Computed values

Formula & Symmetry & Case & Theory & Remark & Result \\
\hline
Y$_{2}$CF$_{2}$ & P$\bar{3}$m1 & hole carriers & r2SCAN + spin-orbit coupling & The undoped crystal's own electrons and holes change the coefficient by 10 μV/K or more up to 10¹⁸ per cm³ at 900 K, and the second set's often at heavier doping and lower temperature too. Those values hang on the gap, and on giving electrons and holes the same relaxation time. r2SCAN usually makes a gap too narrow. HSE06 gives these bands a gap of 1.94 eV & Seebeck coefficient at 600 K (doping 1e+18 per cm³) 826 μV/K; Seebeck coefficient at 600 K (doping 1e+19 per cm³) 628 μV/K; Seebeck coefficient at 600 K (doping 1e+20 per cm³) 430 μV/K; Seebeck coefficient at 600 K (doping 1e+21 per cm³) 237 μV/K \\
ZrRhP & Pnma & electrons in the conduction band & HSE06 + spin-orbit coupling & - & Seebeck coefficient at 300 K (doping 1e+18 per cm³) 17 μV/K; Seebeck coefficient at 300 K (doping 1e+19 per cm³) 13 μV/K; Seebeck coefficient at 300 K (doping 1e+20 per cm³) -33 μV/K; Seebeck coefficient at 300 K (doping 1e+21 per cm³) -18 μV/K \\